Calculated properties

[DFT-PBEsol] tetragonal distrontium rhodate (space group I4/mmm, #139): formation energy per atom = -2.09 eV/atom
[WC] AuAlSn2 (space group P-3m1): formation energy per atom = -0.09 eV/atom